Simulation summary

decomposition of surface-bound NH₃ to surface-bound NH₂ and H on Ru(0001) with 11.8 coadsorbed O atoms per nm², A = 1.02 nm²; harmonic transition-state theory on r2SCAN+rVV10//rev-vdW-DF2 (remark: the same calculation in rev-vdW-DF2 missed its lab check on clean surfaces' barriers); lg(k_fwd/s⁻¹) at 200 °C: -5.9; lg(k_fwd/s⁻¹) at 300 °C: -2.5; lg(k_fwd/s⁻¹) at 400 °C: -0.1; common logarithm of the rate constant of the back reaction in s⁻¹ per site, at 300 °C and unit coverages: 7.9
reaction Si(CH3)2(N(CH3)2)* → Si(CH3)(N(CH3)2)* + CH3* on Mo(110); harmonic transition-state theory on rev-vdW-DF2 (remark: this method missed its lab check on barriers); lg(k_fwd/s⁻¹) at 200 °C: 7.2; lg(k_fwd/s⁻¹) at 300 °C: 8.2; lg(k_fwd/s⁻¹) at 400 °C: 9.0; common logarithm of the rate constant of the back reaction in s⁻¹ per site, at 300 °C and unit coverages: 3.5
dissociation of adsorbed BF₃ into adsorbed BF₂ and F on Rh(211); harmonic transition-state theory on optB88-vdW//rev-vdW-DF2 (remark: the same calculation in rev-vdW-DF2 missed its lab check on barriers); lg(k_fwd/s⁻¹) at 200 °C: 4.7; lg(k_fwd/s⁻¹) at 300 °C: 5.9; lg(k_fwd/s⁻¹) at 400 °C: 6.7; common logarithm of the rate constant of the back reaction in s⁻¹ per site, at 300 °C and unit coverages: 9.2; log10 of the reactive uptake coefficient per gas-surface collision at T = 300 °C: -6.1
the reaction SiH3CH3* → CH3* + SiH3* on Si-terminated C54-TiSi2(111); harmonic transition-state theory on rev-vdW-DF2 (remark: this method missed its lab check on barriers); lg(k_fwd/s⁻¹) at 200 °C: 3.4; lg(k_fwd/s⁻¹) at 300 °C: 4.8; lg(k_fwd/s⁻¹) at 400 °C: 5.8; common logarithm of the rate constant of the back reaction in s⁻¹ per site, at 300 °C and unit coverages: 6.1; log10 of the reactive uptake coefficient per gas-surface collision at T = 300 °C: -7.4
CH₃F(ads) → CH₃(ads) + F(ads) on ε-TaN(10-11) (N termination); harmonic transition-state theory on optB88-vdW//rev-vdW-DF2 (remark: the same calculation in rev-vdW-DF2 missed its lab check on barriers; a structure isn't fully relaxed); lg(k_fwd/s⁻¹) at 200 °C: 10.9; lg(k_fwd/s⁻¹) at 300 °C: 11.3; lg(k_fwd/s⁻¹) at 400 °C: 11.6; common logarithm of the rate constant of the back reaction in s⁻¹ per site, at 300 °C and unit coverages: -16.1; log10 of the reactive uptake coefficient per gas-surface collision at T = 300 °C: 0.0
reaction Ir(acac)(CO)2* → Ir(CH3C(O)CC(CH3)O)(CO)2* + H* on Ir(111) precovered with 6.2 CH3 per nm², 1.61 nm² cell, acac: acetylacetonate; harmonic transition-state theory on r2SCAN+rVV10//rev-vdW-DF2 (remark: the same calculation in rev-vdW-DF2 missed its lab check on clean surfaces' barriers; the barrier may be too high, as the path starts above the reactants' lowest state; may be too fast, as any rise to the separated fragments isn't counted); lg(k_fwd/s⁻¹) at 200 °C: -5.1; lg(k_fwd/s⁻¹) at 300 °C: -2.1; lg(k_fwd/s⁻¹) at 400 °C: 0.0; decadic logarithm of the reactive sticking coefficient at 300 °C in the absence of blocking by the layer: -1.6